We ran self-consistent HSE06 on r²SCAN+rVV10 geometries on (001)-oriented polar orthorhombic ZrO2 (space group Pca2_1) between short-circuited nitrogen-terminated WN(0001) electrodes (8 cation layers thick, NiAs-type WN strained to match the film, abrupt interfaces, single domain, polarization referenced to cubic fluorite) (remark: the same calculation in HSE06 missed its lab check; the electrode is strained by up to 6.8%; an electrode reconstructed; a hybrid is unreliable in the metal) and found that its electron barrier height for polarization directed away from the interface is 1.61 eV and its Schottky barrier for holes ΦBp (P toward the contact) is 1.77 eV.
When the Ru/o-HfO2/Ru stack in short circuit ((111)-oriented Pca2_1 film, (0001)-oriented metal) (6 cation planes thick, hcp Ru strained to fit the film, abrupt single-domain model, polarization counted from cubic fluorite, with 1/2 O added for each outermost cation at its top interface, polarized away from the top interface) is calculated with PBEsol with a finer k-mesh on r²SCAN+rVV10 geometries (remark: the same calculation in HSE06 missed its lab check), the electron barrier height for polarization directed away from the interface is 2.32 eV, the electron SBH at the interface on the head side of the polarization vector is 2.03 eV, the hole Schottky barrier height with polarization pointing away from the interface is 2.02 eV and the Schottky barrier for holes ΦBp (P toward the contact) is 2.31 eV.
When a shorted capacitor of polar (Pca21) ZrO2 (001) between Mo(110) electrodes (8 cation planes thick, bcc Mo strained to fit the film, abrupt single-domain model, polarization counted from cubic fluorite, with 1/2 O removed and 1/2 N added for each outermost cation at its top interface, polarized toward the top interface) is calculated with PBEsol with a finer k-mesh on r²SCAN+rVV10 geometries (remark: the same calculation in HSE06 missed its lab check), the electron barrier height for polarization directed away from the interface is 1.13 eV, the electron SBH at the interface on the head side of the polarization vector is 0.51 eV, the hole Schottky barrier height with polarization pointing away from the interface is 2.73 eV and the Schottky barrier for holes ΦBp (P toward the contact) is 3.36 eV.
When a shorted capacitor of wurtzite Al0.67Sc0.33N (0001) between a molybdenum (110) bottom electrode and a tungsten (110) top electrode (8 cation planes thick, ordered alloy with zigzag chains of the rarer cation, bcc Mo and bcc W strained to fit the film, abrupt single-domain model, polarized away from the top interface) is calculated with PBEsol on r²SCAN+rVV10 geometries (remark: the same calculation in HSE06 missed its lab check), the electron barrier height for polarization directed away from the interface is 0.74 eV, the electron SBH at the interface on the head side of the polarization vector is 1.15 eV, the hole Schottky barrier height with polarization pointing away from the interface is 2.11 eV and the Schottky barrier for holes ΦBp (P toward the contact) is 1.69 eV.
We ran PBEsol with a finer k-mesh on r²SCAN+rVV10 geometries on a shorted capacitor of polar (Pca21) ZrO2 (001) between Nb(110) electrodes (8 cation planes thick, bcc Nb strained to fit the film, abrupt single-domain model, polarization counted from cubic fluorite) (remark: the same calculation in HSE06 missed its lab check) and found that its electron SBH at the interface on the head side of the polarization vector is 0.63 eV.
We ran RPBE on r²SCAN+rVV10 geometries on a metal-ferroelectric-metal stack of (001)-oriented Pca2_1 Hf0.5Zr0.5O2 and Si-terminated CoSi2(001) at zero bias (8 cation planes thick, ordered alloy, fluorite-type CoSi2 strained to fit the film, abrupt single-domain model, polarization counted from cubic fluorite, with 1/2 O removed and 1/2 N added for each outermost cation at its top interface, polarized toward the top interface) (remark: the same calculation in HSE06 missed its lab check; the electrode is strained by up to 5.1%) and found that its electron barrier height for polarization directed away from the interface is 1.42 eV, its electron SBH at the interface on the head side of the polarization vector is 1.85 eV, its hole Schottky barrier height with polarization pointing away from the interface is 2.71 eV and its Schottky barrier for holes ΦBp (P toward the contact) is 2.29 eV.
We ran HSE06 band edges on the r²SCAN+rVV10 line-up on the W/o-HfO2/W stack in short circuit ((001)-oriented Pca2_1 film, (110)-oriented metal) (8 cation planes thick, bcc W strained to fit the film, abrupt single-domain model, polarization counted from cubic fluorite, with 1/2 O removed and 1/2 N added for each outermost cation at its top interface, polarized away from the top interface) (remark: this method missed its lab check) and found that its electron barrier height for polarization directed away from the interface is 2.22 eV, its electron SBH at the interface on the head side of the polarization vector is 2.78 eV, its hole Schottky barrier height with polarization pointing away from the interface is 3.94 eV and its Schottky barrier for holes ΦBp (P toward the contact) is 3.39 eV.
We ran self-consistent HSE06 on r²SCAN+rVV10 geometries on a short-circuited metal-ferroelectric-metal capacitor of P4mm BaTiO3(001) with NiO2-terminated LaNiO3(001) as the metal (monodomain ferroelectric of 17 cation planes with BaO terminations, cubic-perovskite-type LaNiO3 epitaxially strained to it, atomically sharp interfaces) (remark: the same calculation in HSE06 missed its lab check; sensitive to spin; a band edge is near the Fermi level in r2SCAN+rVV10, so carriers may spill into the film; a hybrid is unreliable in the metal) and found that its electron barrier height for polarization directed away from the interface is 2.70 eV, its electron SBH at the interface on the head side of the polarization vector is 1.58 eV, its hole Schottky barrier height with polarization pointing away from the interface is 0.61 eV and its Schottky barrier for holes ΦBp (P toward the contact) is 1.73 eV.
When a shorted capacitor of wurtzite Al0.67Sc0.33N (0001) between Ti-ended TiN(111) electrodes (8 cation planes thick, ordered alloy with zigzag chains of the rarer cation, rock-salt TiN strained to fit the film, abrupt single-domain model, with Ta in place of the metal of the electrode's first plane at its top interface, polarized away from the top interface) is calculated with RPBE on r²SCAN+rVV10 geometries (remark: the same calculation in HSE06 missed its lab check; the electrode is strained by up to 5.6%; an electrode reconstructed), the electron barrier height for polarization directed away from the interface is 0.60 eV, the electron SBH at the interface on the head side of the polarization vector is 1.56 eV, the hole Schottky barrier height with polarization pointing away from the interface is 2.44 eV and the Schottky barrier for holes ΦBp (P toward the contact) is 1.49 eV.
When a shorted capacitor of wurtzite Al0.67Sc0.33N (0001) between Pt(111) electrodes (8 cation planes thick, ordered alloy with zigzag chains of the rarer cation, fcc Pt strained to fit the film, abrupt single-domain model, with Ru in place of the metal of the electrode's first plane at its top interface, polarized away from the top interface) is calculated with PBEsol on r²SCAN+rVV10 geometries (remark: the same calculation in HSE06 missed its lab check; an electrode reconstructed), the electron barrier height for polarization directed away from the interface is 1.31 eV, the electron SBH at the interface on the head side of the polarization vector is 1.91 eV, the hole Schottky barrier height with polarization pointing away from the interface is 1.56 eV and the Schottky barrier for holes ΦBp (P toward the contact) is 0.97 eV.
We ran RPBE on r²SCAN+rVV10 geometries on a parallel-plate capacitor of wurtzite-type Al0.67Sc0.33N(0001) with both Mo(110) plates grounded (8 cation planes thick, ordered alloy with zigzag chains of the rarer cation, bcc Mo strained to fit the film, abrupt single-domain model, with Sc in place of all the outermost cations at its top interface, polarized toward the top interface) (remark: the same calculation in HSE06 missed its lab check) and found that its electron barrier height for polarization directed away from the interface is 0.87 eV, its electron SBH at the interface on the head side of the polarization vector is 2.05 eV, its hole Schottky barrier height with polarization pointing away from the interface is 2.17 eV and its Schottky barrier for holes ΦBp (P toward the contact) is 0.99 eV.
We ran RPBE on r²SCAN+rVV10 geometries on the short-circuited Ag/o-ZrO2/Ag heterostructure (polar Pca2_1 phase, all layers (111)-oriented) (film: 6 cation layers, single domain, electrodes: FCC Ag strained to film, interfaces: abrupt, polarization reference: cubic fluorite) (remark: the same calculation in HSE06 missed its lab check; the electrode is strained by up to 6.2%) and found that its electron barrier height for polarization directed away from the interface is 1.46 eV, its electron SBH at the interface on the head side of the polarization vector is 1.01 eV, its hole Schottky barrier height with polarization pointing away from the interface is 2.48 eV and its Schottky barrier for holes ΦBp (P toward the contact) is 2.94 eV.
We ran PBEsol with a finer k-mesh on r²SCAN+rVV10 geometries on (001)-oriented polar orthorhombic ZrO2 (space group Pca2_1) between short-circuited titanium-terminated TiN(111) electrodes (8 cation planes thick, rock-salt TiN strained to fit the film, abrupt single-domain model, polarization counted from cubic fluorite, with 1/2 O added and 1/2 H added for each outermost cation at its top interface, polarized toward the top interface) (remark: the same calculation in HSE06 missed its lab check) and found that its electron barrier height for polarization directed away from the interface is 0.72 eV, its electron SBH at the interface on the head side of the polarization vector is 0.59 eV, its hole Schottky barrier height with polarization pointing away from the interface is 3.16 eV and its Schottky barrier for holes ΦBp (P toward the contact) is 3.29 eV.
When (001)-oriented o-HfO2 (Pca2_1) between two shorted LaNiO3(001) electrodes terminated by NiO2 planes (8-cation-plane film, cubic perovskite LaNiO3 lattice-matched to the film, atomically abrupt single-domain model, cubic fluorite (Fm-3m) reference for P) is calculated with LDA on r²SCAN+rVV10 geometries (remark: the same calculation in HSE06 missed its lab check; the electrode is strained by up to 6.6%; an electrode reconstructed; sensitive to spin; a band edge is near the Fermi level in r2SCAN+rVV10, so carriers may spill into the film), the electron barrier height for polarization directed away from the interface is 4.12 eV, the electron SBH at the interface on the head side of the polarization vector is 4.12 eV, the hole Schottky barrier height with polarization pointing away from the interface is 0.16 eV and the Schottky barrier for holes ΦBp (P toward the contact) is 0.16 eV.
We ran r²SCAN+rVV10 on (001)-oriented polar orthorhombic ZrO2 (space group Pca2_1) between short-circuited boron-terminated TiB2(0001) electrodes (8 cation layers thick, AlB2-type TiB2 strained to match the film, abrupt interfaces, single domain, polarization referenced to cubic fluorite) (remark: the same calculation in HSE06 missed its lab check) and found that its electron barrier height for polarization directed away from the interface is 1.56 eV, its electron SBH at the interface on the head side of the polarization vector is 2.23 eV, its hole Schottky barrier height with polarization pointing away from the interface is 2.89 eV and its Schottky barrier for holes ΦBp (P toward the contact) is 2.23 eV.
We ran PBEsol on r²SCAN+rVV10 geometries on a shorted capacitor of monoclinic (P21/c) HfO2 (001) between Pt(110) electrodes (8 cation planes thick, clamped to the polar phase's lattice, twofold axis a along the polar phase's long axis, fcc Pt strained to fit the film, abrupt single-domain model) (remark: the same calculation in HSE06 missed its lab check; the electrode is strained by up to 6.2%; an electrode reconstructed) and found that its mean of the top- and bottom-electrode barrier heights for electrons is 1.94 eV and its hole injection barrier averaged over the top and bottom electrodes is 2.11 eV.
We ran r²SCAN+rVV10 on the Mo/o-Hf0.5Zr0.5O2/Mo stack in short circuit ((001)-oriented Pca2_1 film, (110)-oriented metal) (8 cation monolayers, chemically ordered alloy, epitaxially strained bcc Mo, ideal abrupt monodomain, nonpolar reference cubic fluorite, Nb substituted for the electrode metal in the plane next to the film at the top interface, P pointing toward the bottom, away from the top interface) (remark: the same calculation in HSE06 missed its lab check) and found that its electron barrier height for polarization directed away from the interface is 1.05 eV, its electron SBH at the interface on the head side of the polarization vector is 1.62 eV, its hole Schottky barrier height with polarization pointing away from the interface is 3.56 eV and its Schottky barrier for holes ΦBp (P toward the contact) is 2.99 eV.
When the short-circuited Pt/PbTiO3/Pt heterostructure (tetragonal P4mm film, all layers (001)-oriented) (17 cation layers with PbO termination, fcc Pt coherently strained to the film in-plane, ideal abrupt interfaces, single domain, full Ba substitution of the outermost cation plane at the top interface, polarization directed toward the bottom interface) is calculated with r²SCAN+rVV10 (remark: the same calculation in HSE06 missed its lab check), the electron barrier height for polarization directed away from the interface is 1.56 eV, the electron SBH at the interface on the head side of the polarization vector is 0.94 eV, the hole Schottky barrier height with polarization pointing away from the interface is 0.47 eV and the Schottky barrier for holes ΦBp (P toward the contact) is 1.09 eV.
When the short-circuited Ir/o-Hf0.5Zr0.5O2/Ir heterostructure (polar Pca2_1 phase, all layers (111)-oriented) (6 cation planes thick, ordered alloy, fcc Ir strained to fit the film, abrupt single-domain model, polarization counted from cubic fluorite, with 1/2 O removed and 1/2 N added for each outermost cation at its top interface, polarized away from the top interface) is calculated with RPBE on r²SCAN+rVV10 geometries (remark: the same calculation in HSE06 missed its lab check), the electron barrier height for polarization directed away from the interface is 1.77 eV, the electron SBH at the interface on the head side of the polarization vector is 2.05 eV, the hole Schottky barrier height with polarization pointing away from the interface is 2.37 eV and the Schottky barrier for holes ΦBp (P toward the contact) is 2.09 eV.
We ran HSE06 band edges on the r²SCAN+rVV10 line-up on a shorted metal-insulator-metal capacitor with IrAl(110) electrodes and a wurtzite ZnO(0001) dielectric (8 cation layers thick, CsCl-type IrAl strained to match the film, abrupt interfaces, single domain) (remark: this method missed its lab check; the electrode is strained by up to 6.5%; an electrode reconstructed; a band edge is near the Fermi level in r2SCAN+rVV10, so carriers may spill into the film) and found that its electron barrier height for polarization directed away from the interface is -0.11 eV, its electron SBH at the interface on the head side of the polarization vector is 0.29 eV, its hole Schottky barrier height with polarization pointing away from the interface is 2.66 eV and its Schottky barrier for holes ΦBp (P toward the contact) is 2.26 eV.
When (001)-oriented tetragonal P4mm BaTiO3 sandwiched between a SrO-terminated SrRuO3(001) bottom electrode and a SrO-terminated SrMoO3(001) top electrode, electrodes shorted (17 cation planes thick, ending in TiO2, cubic perovskite SrRuO3 and cubic perovskite SrMoO3 strained to fit the film, abrupt single-domain model, polarized away from the top interface, reached by spontaneous reversal from the opposite polarity) is calculated with PBEsol on r²SCAN+rVV10 geometries (remark: the same calculation in HSE06 missed its lab check; sensitive to the k-mesh; sensitive to spin; a band edge is near the Fermi level in r2SCAN+rVV10, so carriers may spill into the film), the electron barrier height for polarization directed away from the interface is 0.26 eV, the electron SBH at the interface on the head side of the polarization vector is 0.02 eV, the hole Schottky barrier height with polarization pointing away from the interface is 1.56 eV and the Schottky barrier for holes ΦBp (P toward the contact) is 1.80 eV.
We ran PBEsol with a finer k-mesh on r²SCAN+rVV10 geometries on a shorted capacitor of wurtzite AlN (0001) between V(111) electrodes (8 cation planes thick, bcc V strained to fit the film, abrupt single-domain model) (remark: the same calculation in HSE06 missed its lab check; an electrode reconstructed) and found that its electron barrier height for polarization directed away from the interface is 2.21 eV, its electron SBH at the interface on the head side of the polarization vector is 1.93 eV, its hole Schottky barrier height with polarization pointing away from the interface is 2.00 eV and its Schottky barrier for holes ΦBp (P toward the contact) is 2.28 eV.
When (001)-oriented polar orthorhombic Hf0.5Zr0.5O2 (space group Pca2_1) between short-circuited nitrogen-terminated TiN(111) electrodes (10 cation layers, ordered alloy, rock-salt TiN strained to match the film, abrupt interfaces, single domain, polarization referenced to cubic fluorite) is calculated with PBEsol on r²SCAN+rVV10 geometries (remark: the same calculation in HSE06 missed its lab check; an electrode reconstructed), the electron barrier height for polarization directed away from the interface is 2.29 eV, the electron SBH at the interface on the head side of the polarization vector is 3.85 eV, the hole Schottky barrier height with polarization pointing away from the interface is 1.77 eV and the Schottky barrier for holes ΦBp (P toward the contact) is 0.21 eV.
We ran PBEsol with a finer k-mesh on r²SCAN+rVV10 geometries on a short-circuited capacitor of tetragonal P4mm BaTiO3(001) with VN(001) electrodes (16 cation planes thick, ending in TiO2 below and BaO above, rock-salt VN strained to fit the film, abrupt single-domain model, polarized toward the top interface) (remark: the same calculation in HSE06 missed its lab check; carriers spilled into the film in r2SCAN+rVV10, so barriers and fields reflect a pinned band edge, not the interface) and found that its electron barrier height for polarization directed away from the interface is -0.11 eV, its electron SBH at the interface on the head side of the polarization vector is -0.01 eV, its hole Schottky barrier height with polarization pointing away from the interface is 1.93 eV and its Schottky barrier for holes ΦBp (P toward the contact) is 1.83 eV.
When the Mo/o-HfO2/Mo stack in short circuit ((001)-oriented Pca2_1 film, (110)-oriented metal) (8 cation planes thick, bcc Mo strained to fit the film, abrupt single-domain model, polarization counted from cubic fluorite, with 1 O added for each outermost cation at its top interface, polarized toward the top interface) is calculated with RPBE on r²SCAN+rVV10 geometries (remark: the same calculation in HSE06 missed its lab check), the electron barrier height for polarization directed away from the interface is 1.72 eV, the electron SBH at the interface on the head side of the polarization vector is 1.76 eV, the hole Schottky barrier height with polarization pointing away from the interface is 2.83 eV and the Schottky barrier for holes ΦBp (P toward the contact) is 2.78 eV.
We ran LDA on r²SCAN+rVV10 geometries on a shorted capacitor of tetragonal (P42/nmc) ZrO2 (100) between O-ended IrO2(100) electrodes (8 cation planes thick, clamped to the polar phase's lattice, pseudocubic indices, fourfold axis in the plane along the polar phase's long axis, rutile IrO2 strained to fit the film, single domain) (remark: the same calculation in HSE06 missed its lab check) and found that its mean of the top- and bottom-electrode barrier heights for electrons is 1.98 eV and its hole injection barrier averaged over the top and bottom electrodes is 1.94 eV.
We ran HSE06 band edges on the r²SCAN+rVV10 line-up on a short-circuited Ru(0001)/wurtzite Zn0.67Mg0.33O(0001)/Ru(0001) capacitor (ordered-alloy slab of 8 cation planes, minority cations forming zigzag chains, hcp Ru strained to be commensurate with the slab, abrupt single-domain approximation) (remark: this method missed its lab check; a band edge is near the Fermi level in r2SCAN+rVV10, so carriers may spill into the film) and found that its electron barrier height for polarization directed away from the interface is 0.12 eV, its electron SBH at the interface on the head side of the polarization vector is 1.18 eV, its hole Schottky barrier height with polarization pointing away from the interface is 3.32 eV and its Schottky barrier for holes ΦBp (P toward the contact) is 2.26 eV.
We ran HSE06 band edges on the r²SCAN+rVV10 line-up on a shorted capacitor of tetragonal (P4mm) BaTiO3 (001) on SrO-ended SrRuO3(001) and under Au(001) (17 cation planes thick, ending in TiO2, cubic perovskite SrRuO3 and fcc Au strained to fit the film, abrupt single-domain model, polarized away from the top interface) (remark: this method missed its lab check; sensitive to the k-mesh; a band edge is near the Fermi level in r2SCAN+rVV10, so carriers may spill into the film) and found that its electron barrier height for polarization directed away from the interface is 0.56 eV, its electron SBH at the interface on the head side of the polarization vector is 0.55 eV, its hole Schottky barrier height with polarization pointing away from the interface is 2.77 eV and its Schottky barrier for holes ΦBp (P toward the contact) is 2.78 eV.
When the W/o-Hf0.5Zr0.5O2/W stack in short circuit ((001)-oriented Pca2_1 film, (110)-oriented metal) (8 cation planes thick, ordered alloy, bcc W strained to fit the film, abrupt single-domain model, polarization counted from cubic fluorite, with Mo in place of all the outermost cations and 1 O added for each outermost cation at its top interface, polarized away from the top interface) is calculated with HSE06 band edges on the r²SCAN+rVV10 line-up (remark: this method missed its lab check; sensitive to spin), the electron barrier height for polarization directed away from the interface is 2.63 eV, the electron SBH at the interface on the head side of the polarization vector is 2.47 eV, the hole Schottky barrier height with polarization pointing away from the interface is 3.16 eV and the Schottky barrier for holes ΦBp (P toward the contact) is 3.33 eV.
When the short-circuited Ag/PbZr0.5Ti0.5O3/Ag heterostructure (tetragonal P4mm film, all layers (001)-oriented) (16 cation planes thick, ending in (Zr,Ti)O2 below and PbO above, ordered alloy, fcc Ag strained to fit the film, single domain, polarized toward the top interface) is calculated with PBEsol on r²SCAN+rVV10 geometries (remark: the same calculation in HSE06 missed its lab check; sensitive to the k-mesh), the electron barrier height for polarization directed away from the interface is 1.75 eV, the electron SBH at the interface on the head side of the polarization vector is 1.07 eV, the hole Schottky barrier height with polarization pointing away from the interface is 0.65 eV and the Schottky barrier for holes ΦBp (P toward the contact) is 1.33 eV.
When a parallel-plate capacitor of wurtzite-type Al0.86B0.14N(0001) with both Ir(111) plates grounded (8 cation layers, ordered zigzag chains of the minority cation, mismatch taken up by straining the fcc Ir, abrupt interfaces, no domain walls) is calculated with RPBE on r²SCAN+rVV10 geometries (remark: the same calculation in HSE06 missed its lab check), the electron barrier height for polarization directed away from the interface is 3.11 eV, the electron SBH at the interface on the head side of the polarization vector is 2.49 eV, the hole Schottky barrier height with polarization pointing away from the interface is 1.37 eV and the Schottky barrier for holes ΦBp (P toward the contact) is 1.99 eV.
When a short-circuited Ru(0001)/wurtzite Al0.67Sc0.33N(0001)/Ru(0001) capacitor (8 cation planes thick, ordered alloy with zigzag chains of the rarer cation, hcp Ru strained to fit the film, abrupt single-domain model, with 1/3 N added for each outermost cation at its top interface, polarized toward the top interface) is calculated with PBEsol on r²SCAN+rVV10 geometries (remark: the same calculation in HSE06 missed its lab check), the electron barrier height for polarization directed away from the interface is 1.11 eV, the electron SBH at the interface on the head side of the polarization vector is 1.60 eV, the hole Schottky barrier height with polarization pointing away from the interface is 1.73 eV and the Schottky barrier for holes ΦBp (P toward the contact) is 1.24 eV.